When La<sub>2</sub>PdAu<sub>3</sub>Ge<sub>4</sub> in P-4m2, #115 is calculated with r²SCAN, the quadrupole coupling size (Pd) is 31.5 MHz and the highest NQR line (Pd) is 9.45 MHz.
We ran r²SCAN on K2NiF4-type Ba<sub>2</sub>RuO<sub>4</sub> and found that its quadrupole coupling size (Ru) is 67.9 MHz and its highest NQR line (Ru) is 20.4 MHz.
We ran r2SCAN+rVV10 on LaSbTe in I4/mmm, #139 and found that its quadrupole coupling size (Sb) is 623 MHz, its highest NQR line (Sb) is 185 MHz, its field gradient Vzz (Te) is -2.98 ×10²¹ V/m² and its field gradient's asymmetry (Te) is 0.00.
When SrAuAl4Ge2 in R-3m is calculated with r²SCAN, the quadrupole coupling size (Ge) is 12.9 MHz and the highest NQR line (Ge) is 2.16 MHz.
When C<sub>12</sub>H<sub>8</sub>Br<sub>2</sub>CoN<sub>4</sub> in Pnnm, #58 is calculated with r2SCAN+rVV10, the quadrupole coupling size (Br) is 122 MHz and the highest NQR line (Br) is 61.0 MHz.
When FeOCl-type ZrNI is calculated with r2SCAN+rVV10, the quadrupole coupling size (N) is 0.270 MHz, the highest NQR line (N) is 0.260 MHz, the field gradient Vzz (I) is -16.4 ×10²¹ V/m², the field gradient's asymmetry (I) is 0.12, the quadrupole coupling size (I) is 273 MHz and the highest NQR line (I) is 81.5 MHz.
We ran r²SCAN on CuZnSeS in R3m, #160 and found that its quadrupole coupling size (Zn) is 2.55 MHz, its highest NQR line (Zn) is 0.766 MHz, its field gradient Vzz (Se) is 2.41 ×10²¹ V/m², its field gradient's asymmetry (Se) is 0.00, its field gradient Vzz (S) is -0.53 ×10²¹ V/m² and its field gradient's asymmetry (S) is 0.00.
When SrMg<sub>2</sub>ReN<sub>4</sub> in Pmn2<sub>1</sub>, #31 is calculated with r²SCAN, the quadrupole coupling size (Mg) is 4.72 MHz, the highest NQR line (Mg) is 1.41 MHz, the field gradient Vzz (Re) is 11.2 ×10²¹ V/m², the field gradient's asymmetry (Re) is 0.27, the quadrupole coupling size (Re) is 524 MHz and the highest NQR line (Re) is 155 MHz.